Computed values

Task: estimate the r2SCAN+rVV10 result for an O atom (bonded to Mo) of intact adsorbed MoO2Cl2 on OH-terminated anatase TiO2(001) (4.7 terminal OH nm⁻²) (coverage 0.78 per nm²) (remark: the real surface's full reconstruction is left out).
Answer: bond length O-Mo 1.68 Å and height above the adsorbate-free surface's top heavy atom 1.5 Å

Q: What does HSE06 give for the C(O)-Ca(Hf) associate in m-HfO2 (in its lowest form at each charge) (remark: the supercell may bias an open shell's anisotropy; not checked against measurements)?
A: The transition level above the valence band top at a hydrostatic volume change of -1.5% (0/-1) is 3.471 eV, the transition level above the valence band top at a hydrostatic volume change of +1.5% (0/-1) is 3.446 eV, the transition level above the valence band top at -2% biaxial strain in the (001) plane (0/-1) is 3.746 eV, the transition level above the valence band top at +2% biaxial strain in the (001) plane (0/-1) is 3.267 eV, the transition level above the valence band top at -1% strain under uniaxial stress along [100] (0/-1) is 3.485 eV and the transition level above the valence band top at +1% strain under uniaxial stress along [100] (0/-1) is 3.426 eV.

Q: What does LAK ΔSCF on r2SCAN geometries give for an O atom (bonded to 2 Hf at 2.05 to 2.14 Å and 1 Ti at 2.06 Å; 2.8 Å from the defect's centre; 2.1 Å into the amorphous HfO2 from the electrode's outer plane) at an N vacancy (in the electrode's outer plane against the amorphous HfO2) in a stack of amorphous HfO2/amorphous SiO2 stack sandwiched between TiN(001) electrodes with 1.7 additional oxygen atoms/nm² (remark: atoms' shifts narrowly missed their lab check; one small model of the interface; the stack has a lower, rebuilt form; the shift's zero is unsure by a few tenths of an eV)?
A: The core-level O 1s binding-energy shift (relative to the mean line 3 to 5.5 Å from the metal in the amorphous HfO2 without the defect) is -0.71 eV.

Q: What does LDA give for Pca21 ZrO2 with Se replacing 3.12% of the anions (stress-free, Zr32O62Se2 cell, uniform polarization reversal through the tetragonal structure) (remark: the same calculation in r2SCAN+rVV10 missed its lab check; the tetragonal structure is no minimum here, so the path may pass by others; real films switch at far lower fields)?
A: The intrinsic coercive field from the path's steepest slope (forward) is 13.9 MV/cm and the intrinsic coercive field from the path's steepest slope (backward) is 14.1 MV/cm.

Task: estimate the B3LYP-D4/C-PCM result for the intermediate in the aqueous oxidation of the Si-H bond of Si-H on the dimer of a nine-atom cage cut from Si(100) and capped with H (a cluster model of silicon) by ClO⁻ (3 further explicit waters, etchant at 1 mol/L, multistep oxidation; at this point: adduct).
Answer: Si-H distance (bond to the leaving group) 1.496 Å, Si-O distance (new bond) 1.922 Å and angle between the new bond and the bond to the leaving group 89 degrees

Task: estimate the r2SCAN result for the Si(Al) defect in theta-Al2O3 (on the Al site with 4 O neighbours at a mean 1.77 Å, net spin 0 μB at charge +1 and 1 μB at charge 0) (remark: one charge is never the lowest (negative U); from an extrapolated curve; such values missed their lab check).
Answer: relaxation energy (charge 0, from the geometry of charge +1) 2.58 eV and Huang Rhys factor (charge 0, from the geometry of charge +1) 39

Q: What does rev-vdW-DF2 give for MoO2Br2 on CO-precovered Mo(110) (10.7 CO/nm²) (1.12 nm² cell) (remark: it may split as it lands)?
A: The net Bader charge on the adsorbate is -1.09 e, the work function change on adsorption is -0.29 eV and the highest harmonic wavenumber of the adsorbate is 544 cm-1.

Q: What does transition-state theory with Eckart tunneling on ωB97M-V//ωB97X-D3(BJ) give for the gas-phase ligand exchange MoCp2Cl2 + AlH3 → MoHCpCl2 + AlH2Cp (remark: not checked against measurements; a lower saddle may exist; needs a change of spin, so may be far slower; another path, which needs no crossing of spins, may set the rate)?
A: The log10 of the reaction probability per collision (100 °C, triplet path, high-pressure limit) is -7.7, the log10 of the reaction probability per collision (200 °C, triplet path, high-pressure limit) is -7.0, the log10 of the reaction probability per collision (300 °C, triplet path, high-pressure limit) is -6.5 and the log10 of the reaction probability per collision (400 °C, triplet path, high-pressure limit) is -6.2.

Task: estimate the r2SCAN ΔSCF on r2SCAN+rVV10 geometries result for an F atom (bonded to 3 Zn of the surface) of reacted MoF6 (split into F5MoO (with O from the slab, on Zn) and F (on Zn)) on clean wurtzite ZnO(10-10) (coverage 0.75 per nm²) (remark: not checked against measurements; other products may be lower).
Answer: core-level F 1s binding-energy shift (relative to F bonded to Mo in gaseous MoF6) -2.81 eV, initial-state part of the F 1s shift (relative to F bonded to Mo in gaseous MoF6) -1.60 eV and final-state (screening) part of the F 1s shift (relative to F bonded to Mo in gaseous MoF6) -1.21 eV

Q: What does PBE0-D3(BJ)/SMD//B3LYP-D4 give for the aqueous cleavage of the Si-N bond of Si(SiH3)2(NH2)-NHSiH3 (a cluster model of silicon-rich nitride) by HF with H3O⁺ (3 further explicit waters, etchant at 1 mol/L, its parts already together, associative path) (remark: this method missed its lab check; the change with temperature is unreliable; probably overstates the barrier, as another protonated group would leave first; rough, as its top isn't a saddle; ωB97M-V's Si-N barriers are far below those from measured etch rates)?
A: The log10 of the Eyring rate per bond in s⁻¹ (80 °C, 1 mol/L of preassociated etchant) is 9.5.

Q: What does PBEsol give for Ti substituting for Ru at the Σ9 (221)[1-10] symmetric tilt grain boundary in CsCl-type RuAl (one solute atom per 0.80 nm²) (remark: not checked against measurements; the fracture surfaces are metastable)?
A: The Rice-Wang change in the work of separation per solute atom (negative if embrittling) (solute at its most stable site on either fracture surface) is -0.74 eV.

Task: estimate the rev-vdW-DF2 result for subsurface interstitial B under the Si-terminated hexagonal MoSi2(10-11) surface (1.4 B atoms/nm², most stable site up to 2.15 Å deep) (remark: this method missed its lab check on pure metals).
Answer: absorption energy (B taken from gaseous BH3 minus 3/2 H2, negative if exothermic) -0.45 eV and energy relative to B on the surface 0.43 eV

Task: estimate the r2SCAN result for an In atom (bonded to 6 O; 3.68 Å from the defect) at interstitial H (charge -1; as H on metal; nearest metals Zn at 1.6 Å, Zn at 1.8 Å, Zn at 2.5 Å, In at 2.9 Å and Zn at 3.3 Å) in amorphous oxide of In and Zn in the atomic ratio 1:2 (remark: not checked against measurements; a learned potential made the glass; usually not the lowest form at this charge; without the cell's charged background, about 0.2 eV higher per unit of positive charge; with the core hole its sign may differ).
Answer: initial-state In 1s binding-energy shift (relative to its element's mean in the defect-free film) -0.03 eV and initial-state In 1s binding-energy shift (relative to the same atom without the defect) -0.18 eV

Q: What does r2SCAN+rVV10 give for one triplet O2 molecule in GeSe2 in non-crystalline form (at one cell's bottleneck, centred 2.06 Å from the nearest atom of the undisturbed glass, closest contact O to Se 2.94 Å, at the transition state) (remark: a learned potential made the glass; the search can miss sites where the gas takes an electron or reacts)?
A: The Bader charge of the molecule is -0.10 e, the share of the free molecule's spin that stays on it is 0.96, the bond length in the molecule is 1.230 Å, the largest displacement of an atom of the glass is 1.02 Å and the strain energy of the glass is 0.41 eV.

Q: What does r2SCAN on HSE06 geometries give for the Mg(Al)-Zr(Al) associate in AlN (charge +1, spin 1/2, about Cs symmetry, nucleus: N with 4 Al at 1.89 Å, 2.9 Å from the atom with the most spin) (remark: in a test radical the isotropic part was over 25% off the all-electron value)?
A: The isotropic ¹⁴N hyperfine coupling a is 3.53 MHz and the axial ¹⁴N hyperfine coupling b (A∥ = a + 2b) is 3.48 MHz.

Q: What does r2SCAN+rVV10 give for the band of the symmetric Si-Cl stretch of Cl bonded to Si (mixed with the motion of the slab's own bonds; Ge-Si stretch of Si bonded to three Cl and Ge; the lower in wavenumber of 2 such; one mode per cell) at the reacting site after the step SiHCl3(g) → SiCl3* + H* (at the two atoms of one dimer (bare Si and bare Ge)) on clean Si(001)-(2×1) surface (2.4 nm² cell) (remark: the product may have lower forms; less sure, as it couples to atoms that were held)?
A: The harmonic wavenumber is 312 cm-1 and the harmonic wavenumber with D in place of H is 308 cm-1.

Task: estimate the r2SCAN result for P on Si's site with added H near the interface of Si4O5N2 on Si(001) (7.7 Å into the Si from interface 1) (remark: one site in one model; its depth differs with its charge; not checked against measurements).
Answer: binding energy (positive if bound) relative to a free H atom (charge +1 before and after) 0.87 eV and binding energy (positive if bound) relative to a free H atom (Fermi level at the VBM of Si) 1.03 eV

Q: What does LAK on r2SCAN geometries give for an O atom (bonded to 1 In and 2 Ga; 2.73 Å from the defect) at an O vacancy holding two H (charge +2; as one H on metal and a hydroxyl; the missing O was bonded to 2 In and 2 Ga; nearest metals Ga at 1.7 Å, In at 2.3 Å, In at 2.4 Å, Ga at 2.6 Å and In at 3.5 Å) in amorphous In-Ga-Zn-O (In:Ga:Zn = 3:2:1) (remark: such values missed their lab check; a learned potential made the glass)?
A: The quadrupole coupling C_Q of ¹⁷O is 4.01 MHz.

Task: estimate the HSE06 (partly with r2SCAN force constants) + T-matrix and Boltzmann transport result for Be on Ga's site in β-Ga2O3 [C2/m] (tetrahedral Ga site, charge +1, no free-carrier scattering, 1e20 defects/cm³) (remark: the same calculation in r2SCAN missed its lab check on dopants that give free carriers; the longest shear waves are probably too slow).
Answer: mean phonon-defect scattering rate from the mass change alone (1 THz) 0.056 ns⁻¹

Task: estimate the rev-vdW-DF2 result for an ordered monolayer of the amine C10H6F17N (R-NH2 → RNH2*, R = 1H,1H,2H,2H-perfluorodecyl) on clean Cu(100) single-crystal surface (3.16 molecules per nm², 1 per cell) (remark: this kind of calculation missed its lab check; such tilts were far too large).
Answer: tilt of the tails from the surface normal 44 degrees

Q: What does r2SCAN+rVV10//rev-vdW-DF2 give for CHCHCCH/NiAl(100) (Al-terminated) (remark: the same calculation in rev-vdW-DF2 missed its lab check)?
A: The formation energy (against CH4(g) and H2(g)) is 4.25 eV.

Q: What does RPBE on r2SCAN geometries give for Na diffusion via vacancies in IrSi [Pnma] (on Si's site, paired with a vacancy of Si, axes b < a < c) (remark: not checked against measurements; an upper bound; activation energies built on it missed their lab check)?
A: The migration barrier (along [010]) is 1.82 eV, the upper bound on the migration barrier (within the (001) plane) is 2.17 eV, the upper bound on the migration barrier (in all three dimensions) is 2.41 eV and the top of the highest hop in which the guest moves (above the lowest guest-vacancy pair) is 0.64 eV.

Q: What does optB88-vdW//rev-vdW-DF2 give for CH3OH adsorbed on Ru(0001) precovered with 2.9 tmm per nm² (1.02 nm² cell, tmm: trimethylenemethane) (remark: the same calculation in rev-vdW-DF2 missed its lab check on clean surfaces)?
A: The adsorption energy (negative if bound) is -0.33 eV.

Task: estimate the PBEsol result for V(Zr)-mediated Pd(Zr) diffusion in B1 ZrN (path: the lowest for long-range travel) (remark: a rival form or path lies close; not checked against measurements).
Answer: migration volume (positive if pressure raises the barrier) 4.0 Å³, slope of the migration barrier with tensile biaxial strain in the (001) plane (minimum over orientations) -152 meV/%, slope of the migration barrier with tensile biaxial strain in the (001) plane (maximum over orientations) -88 meV/%, slope of the migration barrier with tensile strain under uniaxial stress along [100] (minimum over orientations) -64 meV/% and slope of the migration barrier with tensile strain under uniaxial stress along [100] (maximum over orientations) -10 meV/%